Computed values

r²SCAN predicts that the (-121) surface of NaPb14GdTe24 in P1 (remark: perhaps lowered by a distortion) has a specific surface energy of 0.22 J/m^2.